SevenNet-0 (machine-learned potential) predicts that Ru11Rh (Pmm2, #25) has a volume per atom of 14.1 Å^3/atom. MACE-MPA-0 (machine-learned potential) gives Ta2MoVC4 (C2/m, #12) a volume per atom of 10.5 Å^3/atom.